Computed values

rVV10 gives C₄H₁₂Si (Pnma, no. 62) (P = 4 GPa) a harmonic mean of the directional hole effective masses of 1.472 m₀.
WC predicts that AuO₆Sb₃ (P2/m, no. 10) (remark: doubtful) has an average electron effective mass of 1.15 m₀.
MACE-MPA-0 (machine-learned potential) predicts that Pb2IrBiO6 (R-3) has a mean atomic volume of 15.0 Å³/atom.
MACE-MPA-0 (machine-learned potential) predicts that Fe₆PdPt (Fm3̄m, no. 225) has a ΔEf of -0.01 eV atom⁻¹.
r²SCAN gives CdN₃NbZn (Cm, no. 8) a mean atomic volume of 14.0 Å³/atom.
PET-OMat-S (machine-learned potential) gives Lu5IrIn4 (P4/mmm) a mean atomic volume of 23.9 Å³/atom.
PBEsol+DMFT predicts that N₈Ti₃Y₅ (R3̄m, no. 166) (with the lattice vectors of Y₅Zr₃N₈) has a largest long-lived d-shell local moment in the paramagnetic state of 0.139 Bohr magnetons, a largest instantaneous d-shell magnetic moment of 1.373 Bohr magnetons and a ratio of the quasiparticle effective mass to the band mass of 1.182.
r²SCAN gives FrCsAu6Se4 (C2/m) a mean atomic volume of 31.9 Å³/atom.
GGA-PBEsol gives Cd3MgS2Te2 (Pmm2) (+1.6% biaxial strain in the (100) plane) an average electron effective mass of 0.10 m₀.
vdW-DF-cx predicts that Hf4TiS4Se6 (P3m1) (remark: doubtful: it includes the strain energy of another functional's geometry) has a ΔEf of -1.52 eV atom⁻¹.
GGA-PBEsol predicts that LaN₄Sm₃ (Pm3̄m, no. 221) (uniaxial strain ∥ [110]: -1.2%) has a mean atomic volume of 16.0 Å³/atom.
r2SCAN+D4 gives 3R-CuLaO₂ ((101̄0) in-plane biaxial strain of +1.6%) a strain energy of 5.420 meV/atom and a half-trace of the in-plane stress tensor (compression negative) of 2.979 GPa.
rVV10 predicts that C16H8N2 (P-1) (remark: doubtful: the cell isn't fully relaxed; without LO-TO splitting) has a highest Γ-point phonon frequency of 3124 cm⁻¹.
PBEsol+DMFT gives H-phase AlCTi₂ (uniaxial strain ∥ [0001]: -2%) a theoretical band gap Eg of 0.00 eV. Experimentally, unstrained AlCTi2 (MAX phase, P63/mmc) has a band gap of 0 eV (a metal, no gap).
GGA-PBEsol gives F₆SrZr (R3̄, no. 148) a mass per unit volume of 2.825 g/cm^3, a mean nearest-neighbour (NN) spacing of 2.062 Å, a unit-cell parameter a of 6.242 Å, a c-axis length of 15.30 Å and an average distance from the Zr site to its 6 nearest neighbors of 2.013 Å.
PBEsol+DMFT gives CrNi2Al3 (P4/mmm) (-2% biaxial strain in the (001) plane) (remark: not the ground state) a largest long-lived d-shell local moment in the paramagnetic state of 2.344 Bohr magnetons and a largest instantaneous d-shell magnetic moment of 2.931 Bohr magnetons.